crystal; space group; theory; B_0 [GPa]
ordered In0.25Ga0.375Al0.375N; Pm; PET-OMAD-S (machine-learned potential); 171
ordered Hg0.5Cd0.5S0.5Te0.5; R3m; Stillinger-Weber (force field); 48